Simulation summary

With rSCAN, we obtain for MgAu2Sn (P4/mmm) a density of states within about 0.2 eV of the Fermi level of 0.316 states/eV per atom.
Calculations on InAu5Al (P4/mmm) with OFR2 yield a density of states within about 0.2 eV of the Fermi level of 0.287 states/eV per atom.